DFT results

We ran TASK on Cu3W4 [P6/mmm] and found that its density of states N(E) averaged over approximately E_F ± 0.2 eV is 0.750 states/eV per atom.
When calcium metagermanate perovskite [Pnma] (-2.25% biaxial strain parallel to (100), zero out-of-plane strain) is calculated with rigid-ion Morse (force field), the energy difference ΔE with respect to the unstrained lattice is 18.52 meV per atom and the average in-plane stress (tensile positive) is -13.30 GPa.
When MgHgZnTe3 [Imm2] is calculated with SCAN+rVV10, the volume per atom is 32 Å³/atom.
When AlLi2NaF6 [R-3] is calculated with WC, the E_f is -3.2 eV atom⁻¹.
When Rb2MgSiTe4 [I-42m] is calculated with PBEsol (remark: doubtful), the orientationally averaged effective hole mass (harmonic average) is 0.726 m₀.
When Rh2RuTi3 [P4/mmm] is calculated with PBEsol, the density of states N(E) averaged over approximately E_F ± 0.2 eV is 0.989 states/eV per atom, the G_VRH is 58.46 GPa, the aggregate Young's modulus Y (VRH) is 160.9 GPa, the elastic stiffness constant C11 is 263.1 GPa, the elastic stiffness constant C12 is 207.1 GPa and the elastic stiffness constant C13 is 177.3 GPa.
When PbSnNi6 [Cmmm] is calculated with HSE06, the polycrystalline longitudinal elastic wave velocity v_l is 4.741 km/s, the transverse acoustic velocity v_T in polycrystalline form is 2.260 km/s and the Debye temperature from elastic wave velocities is 322.9 K.
When K2PbSe2O8 [R-3m] is calculated with WC, the calculated bandgap is 3.7 eV.
We ran r2SCAN on W7Cr2V3 [Immm] (+3.6% isotropic strain within the (100) plane) and found that its lowest Γ-point phonon frequency excluding acoustic modes (imaginary reported as negative) is 107.5 cm^-1.
We ran r2SCAN+rVV10 on PdCu [R-3m] and found that its density of states N(E) averaged over approximately E_F ± 0.4 eV is 0.521 states/eV per atom.
We ran r2SCAN on AlMgSr [P4/nmm] and found that its ρ is 2.603 g/cc, its mean nearest-neighbor separation is 3.103 angstrom, its cell parameter a is 4.733 angstrom, its length of lattice vector c is 7.913 angstrom and its average distance from the Al site to its 4 nearest neighbors is 2.914 angstrom.
We ran r2SCAN+rVV10 on Ga3B2P5 [Imm2] and found that its orientationally averaged effective hole mass (harmonic average) is 0.244 m₀.
We ran rVV10 on LiTeO3F [C2/m] (remark: doubtful) and found that its orientationally averaged effective hole mass (harmonic average) is 4.317 m₀.
When RuZr3 [Immm] is calculated with optB88-vdW, the E_f is -0.3 eV atom⁻¹.
We ran r2SCAN on Ca2C [Fm-3m] (remark: without LO-TO splitting) and found that its highest phonon wavenumber at q = 0 (without LO–TO splitting) is 269 cm^-1.
We ran HSE06 on Al4Pt3Co [R3] and found that its calculated bandgap is 0.0 eV.